Simulation summary

* Rb₂BiCl₅O₂₀ in P-1: r2SCAN hydrostatic pressure coefficient of the energy gap 72.9 meV/GPa, calculated band gap volume deformation potential -1.08 eV, calculated hydrostatic deformation potential of the lowest direct gap (dE/d ln V) -1.07 eV, incompressibility K 14.8 GPa
* AlCoFe₁₄ in Cmmm: r2SCAN nearest-neighbour spacing d(Fe–Fe) 2.44 Å, Fe–Co nearest-neighbor distance 2.46 Å, Fe–Al nearest-neighbor distance 2.48 Å
* NbTiGe₂As₂ in P4mm: r2SCAN K0 135 GPa
* Sc₃I₇Cl in Cm: r²SCAN+rVV10 N_3d(EF) of Sc in states/(eV·Sc atom) 1.23, N_5p(EF) of I in states/(eV·I atom) 0.033, N_3p(EF) of Cl in states/(eV·Cl atom) 0.054
* IrV₁₂Ge₃ in Pmmm: r2SCAN mean Bader atomic volume of vanadium 11.3 Å³, mean Bader atomic volume of iridium 22.1 Å³, mean Bader atomic volume of germanium 18.3 Å³
* CsMgMn2Cl8 in P-3: r²SCAN+U+rVV10 local magnetic moment on Mn 4.07 μB
* Sc₂Y₂Si₂N in I4/mmm: r2SCAN ratio of absorption cross-section to particle volume for a small sphere suspended in water at wavelengths of 400 to 700 nm 17 μm²/μm³, ratio of absorption cross-section to particle volume for a small sphere suspended in water at wavelengths of 700 to 1350 nm 5.7 μm²/μm³
* Y3MgCo2 in P4/mmm: r2SCAN imaginary dielectric function ε2 (interband only) at 3 eV 11, imaginary dielectric function ε2 (interband only) at 5 eV 7.4
* Ga₄Nb₂Y in I4/mmm: r2SCAN imaginary dielectric function ε2 (interband only) at 3 eV 19, imaginary dielectric function ε2 (interband only) at 5 eV 12
* GaSiTe₃ in P-31m: r²SCAN+rVV10 hydrostatic pressure coefficient of the energy gap -106 meV/GPa, calculated band gap volume deformation potential 2.54 eV, calculated hydrostatic deformation potential of the lowest direct gap (dE/d ln V) 0.87 eV, incompressibility K 23.9 GPa
* HfBr4 in P2/c: r²SCAN+rVV10 zz component of the Hf electric-field-gradient tensor in its principal axis system -8.01 ×10²¹ V/m², Hf quadrupolar asymmetry parameter ηQ 0.43, magnitude of CQ(Hf) 653 MHz, highest NQR transition frequency for Hf 137 MHz
* TlIBr₂ in R-3m: r²SCAN+rVV10 zz component of the Br electric-field-gradient tensor in its principal axis system 41.0 ×10²¹ V/m², Br quadrupolar asymmetry parameter ηQ 0.00, magnitude of CQ(Br) 306 MHz, highest NQR transition frequency for Br 153 MHz
* CuTi₃C in Cmcm: r2SCAN zz component of the Cu electric-field-gradient tensor in its principal axis system -3.33 ×10²¹ V/m², Cu quadrupolar asymmetry parameter ηQ 0.95, magnitude of CQ(Cu) 17.7 MHz, highest NQR transition frequency for Cu 10.1 MHz, zz component of the C electric-field-gradient tensor in its principal axis system 0.30 ×10²¹ V/m², C quadrupolar asymmetry parameter ηQ 0.64
* Ga₂NiMg₂ in C2/m: r2SCAN formation energy from the elements -0.25 eV atom⁻¹
* C₁₁H₇ClFN₃O in P-1: HSE06 calculated lowest direct bandgap 4.23 eV, calculated band gap including spin-orbit coupling 4.15 eV
* In2USnBr8 in P-1: r²SCAN+U local magnetic moment on U 1.97 μB